Computed values

Ta(CO)* on the N-terminated ε-TaN(10-11) surface by rev-vdW-DF2 => nearest surface N distance from adsorbate Ta 1.97 Å, minimum Ta-Ta bond length between adsorbate and surface 2.86 Å, nearest surface Ta distance from adsorbate C 2.24 Å, nearest surface Ta distance from adsorbate O 2.16 Å, Ta–C bond length in the adsorbate 1.97 Å, C–O bond length in the adsorbate 1.34 Å